| Compound | Symmetry | Functional | Remark | Heat of formation [eV atom⁻¹] |
|---|---|---|---|---|
| AgNiAu2 | F-43m | DFT (LDA) | - | 0.13 |
| Zr4GeSb7 | Pm | DFT-r2SCAN | - | -0.64 |
| ScTlTe2 | R-3m | DFT-PBEsol | doubtful: it includes the strain energy of another functional's geometry | -0.87 |
| Al2InNAs2 | Imm2 | DFT-r2SCAN | - | -0.44 |
| ScGa2AlS6 | R3 | PET-MAD-S 1.6 (machine-learned potential) | - | -1.15 |
| V2Ni | Fm-3m | PET-OMat-S (machine-learned potential) | - | 0.45 |
| ZnSr2H6 | I4/mmm | PET-MAD-S 1.6 (machine-learned potential) | - | -0.44 |
| Ga2PAs | P3m1 | DFT-PBEsol | - | -0.34 |
| AlIn6Sb5As2 | R3m | PET-OMat-S (machine-learned potential) | - | -0.14 |
| RbCs5Br6 | P-3m1 | SevenNet-0 (machine-learned potential) | - | -1.90 |
| Ni3PtGe4 | P4/mmm | PET-OMat-S (machine-learned potential) | - | -0.07 |
| Al3Y2BN6 | P3m1 | MACE-MPA-0 (machine-learned potential) | - | -0.97 |